Simulation summary

Q: What does LAK give for MgZnSe2 (space group Cm) (-1.6% biaxial strain in the (100) plane)?
A: The calculated band gap is 3.08 eV.

Task: estimate the r2SCAN+rVV10 result for HfNbN₂ (space group C2/m, #12) (R-3m order) (remark: doubtful: it includes the strain energy of another functional's geometry).
Answer: energy relative to the Cm order -7.272 meV/atom

Task: estimate the PET-OMat-S+D3(BJ) (machine-learned potential) result for GaAl6P7 (space group I-4m2).
Answer: shear modulus (Hill average) 47.83 GPa, Young's modulus (Hill average) 121.2 GPa, elastic constant C11 160.3 GPa, elastic constant C12 35.04 GPa, elastic constant C13 65.25 GPa and elastic constant C33 129.6 GPa

Task: estimate the PET-OMAD-S (machine-learned potential) result for Na₂O (disodium oxide) (space group Pnma, #62) (+3% uniaxial strain along [100], other dimensions held).
Answer: energy relative to the unstrained cell 3.286 meV/atom and uniaxial stress, positive in tension 2.609 GPa

Task: estimate the GFN1-xTB (tight binding) result for SnSi7C8 (space group Pm) (+4.5% shear strain between [010] and [100]).
Answer: calculated band gap 2.05 eV

Q: What does WC give for Pb₂TiSnO₆ (space group P4/mmm, #123)?
A: The calculated smallest direct gap is 2.253 eV.

Task: estimate the RPBE result for WC (tungsten carbide) (space group P6₃mc, #186) (on the lattice of WN).
Answer: calculated band gap 0.00 eV
In experiments on unstrained WC (P-6m2), the band gap is 0 eV (a metal, no gap).

Q: What does HSE06@PBE give for LuTaO4 (space group P-4m2)?
A: The calculated band gap is 4.51 eV.

Task: estimate the PBE+U result for Sr3YNiO6 (space group R-3c).
Answer: lattice constant a 9.836 Å and lattice constant c 11.32 Å

Task: estimate the LDA result for CoSi (cobalt monosilicide) (space group Pnma, #62).
Answer: density of states within about 0.4 eV of the Fermi level 0.587 states/eV per atom and largest spin moment on one atom 0.000 μB

Q: What does PBEsol give for MgSnN₂ (magnesium tin nitride) (space group P3m1, #156) (at 16 GPa) (remark: without LO-TO splitting)?
A: The highest zone-center phonon frequency is 713 cm⁻¹.

Q: What does PET-MAD-S 1.6 (machine-learned potential) give for Pb2ZrSnO6 (space group P4mm) (+1% biaxial strain in the (110) plane)?
A: The energy relative to the unstrained cell is 2.293 meV/atom and the mean in-plane stress, positive in tension is 2.541 GPa.

Q: What does PBE+D3(BJ) give for ordered Hf₀.₅Zr₀.₅SSe (space group P3m1, #156) (-1.2% biaxial strain in the (0001) plane) (remark: doubtful: the gap is so narrow that the bands may be inverted)?
A: The hole mass (harmonic mean over directions) is 0.275 m_e.

Q: What does PBEsol give for W3MoO12 (space group P4) (-1% biaxial strain in the (001) plane)?
A: The volume is 13.3 Å³ per atom.

Q: What does LDA give for L12 lanthanum tristannide (space group Pm3̄m, #221) (+1.5% uniaxial strain along [001])?
A: The lowest optical phonon at the zone centre (negative if imaginary) is 46.92 cm⁻¹.

Q: What does LDA give for LuF3 (space group P-3m1) (+4.5% shear strain between [1-100] and [11-20])?
A: The calculated band gap is 6.30 eV.